DFT results

Compound, Space group, System, experiment, Method, Remark, Result
CdZnSeTe, P3m1, -, -, DFT (PBEsol), -, lattice constant a 4.263 Å; lattice constant c 7.133 Å; ρ 5.685 g/cm3; average distance from each atom to its closest neighbor 2.587 Å; average distance from Cd to its 4 nearest neighbors 2.714 Å
(001) B20 cobalt monosilicide surface, -, thickness t = 8.9 Å, -, RPBE, doubtful: it includes the strain energy of another functional's geometry, surface energy γ 1.72 J m⁻²
gamma-SnF2, P41212, "(001) surface, 6.1 Å film", -, PET-MAD-S 1.6 (machine-learned potential), -, surface energy γ 0.48 J m⁻²
MgZnGe2O6, R3, "neutral Mg vacancy, 40-atom cell", -, DFT (PBEsol), -, net spin magnetisation per cell 2 Bohr magnetons; maximum spin magnetic moment on a single atom 0.152 Bohr magnetons
Heusler Co2SiV, -, -, -, DFT (PBE), -, net spin moment 0.73 Bohr magnetons per atom
orthorhombic GeNV3, "Cmcm, orthorhombic", -, -, r2SCAN meta-GGA, -, lattice constant a 3.025 Å; lattice parameter b 10.04 Å; lattice constant c 7.725 Å; ρ 6.782 g/cm3; average distance from each atom to its closest neighbor 2.099 Å; smallest interatomic separation 1.962 Å
monoclinic hafnium titanate, "P21/m, monoclinic", -, -, DFT (PBE), -, mean atomic volume 11.0 Å³ per atom
TaNb3O8, Cmmm, -, -, DFT (PBE), -, formation energy -2.55 eV/atom
beta-beryllium oxide, -, "B-for-Be substitution, 1-in-16 replacement", -, r2SCAN meta-GGA, -, lattice constant a 4.648 Å; lattice constant c 2.689 Å; average bond length at the dopant site (4 nearest neighbors) 1.513 Å; lattice volume change on a per-atom basis 1.654 %
(10-10) hexagonal close-packed aluminum surface, -, thickness t = 12.3 Å, "Al (fcc, Fm-3m): mean surface energy 1.169 J/m² (polycrystal, ultrasonic measurement)", r2SCAN meta-GGA, -, surface energy γ 0.91 J m⁻²
CaBe2Ge2-type As2LaNi2, -, "Si-for-As substitution (5-fold site), 25% Si doping", -, AM05, -, D(E) averaged from about 0.4 eV below to about 0.4 eV above EF 0.502 states/eV per atom
Ge3S4Sn, -, two-dimensional crystal, -, HSE06 hybrid DFT, doubtful: it includes the strain energy of another functional's geometry, mixing enthalpy ΔH_mix with respect to GeS and SnS in the same 2D structure 6.179 meV per atom